tetragonal V-Fe compound VFe2 (I4/mmm) by r2SCAN => calculated energy gap 0.00 eV
LiNiPtO4 (Imma) by r2SCAN+U => mean atomic volume 10.6 A^3/atom
orthorhombic C2H6O2S (Cmcm) by r2SCAN+D4 => net magnetic moment μ 0.00 μ_B/atom
orthorhombic KVOF3 (Amm2) by r2SCAN+rVV10 => max. atomic moment 0.73 μ_B, volume magnetization μ0M 0.00 T, min(E_non-FM) − EFM -26 meV per magnetic atom